Q: What does DFT (r2SCAN) give for niobium solute at the Σ3[11̄0](112) symmetrical tilt grain boundary in body-centered cubic molybdenum (Mo-site substitution at the loosest site, GB area per solute 0.73 nm²) (remark: this method missed its lab check)?
A: The segregation energy from substitutional solution in bulk molybdenum (negative when the solute is bound) is 0.04 eV.